DFT results

Task: estimate the ωB97X-D3(BJ) result for the complex of RuH$_{2}$Cl$_{2}$ with BH$_{2}$Cl formed when RuHCl$_{3}$ and BH$_{3}$ exchange ligands in the gas phase (singlet state).
Answer: length of the extra ruthenium-boron bond connecting the two reaction partners 2.00 Å, order of the additional ruthenium-boron bond between the two reacting species from Mayer analysis 0.87, length of the extra ruthenium-hydrogen bond connecting the two reaction partners 1.75 Å, order of the additional ruthenium-hydrogen bond between the two reacting species from Mayer analysis 0.34, length of the additional H–H bond between the two reactants 1.01 Å and MBO of the additional inter-reactant H–H bond 0.39